Calculated properties

DFT-r2SCAN run on ZnFeNiO4 [Imma] finished: net moment = 0.17 μB per atom
DFT-PBEsol run on Mn2AgTe4 [Fd-3m] finished: net moment = 0.91 μB per atom